DFT results

Compound	System	Theory	Remark	PKa at 25 °C
aqueous hydrolysis step [Si(C2O4)(OH)3]⁻ + H2O → [Si(C2O4)(OH)4]²⁻ + H⁺	ligand, in any protonation state: oxalate	r2SCAN-D4/SMD//B3LYP-D4 with 12 explicit outer waters	the same calculation in ωB97M-V/SMD missed its lab check; the method's mean absolute error on like measurements is 2.6 log units	6.9
dissociation step [VOF2(HF)(H2O)2]⁺ = [VOF3(H2O)2] + H⁺ (aqueous)	-	LC-ωPBE-D3(BJ)/SMD//B3LYP-D4 with no outer waters and a literature proton hydration energy	the same calculation in ωB97M-V/SMD missed its lab check; the method's mean absolute error on like measurements is 4.1 log units	-17.6